Simulation summary

Task: estimate the r2SCAN+rVV10 result for AlEt3 adsorbed on fluorinated wurtzite ZnO(10-10), with 11.9 F per nm² (non-dissociative adsorption, θ = 0.75 nm⁻²) (remark: the surface is metastable, as it has a lower form; a bond of the surface opens).
Answer: shortest bond from adsorbate C to surface Zn 2.00 Å, shortest bond from adsorbate Al to surface F 1.78 Å and largest-magnitude change in Al-C bond length on adsorption (signed) 0.350 Å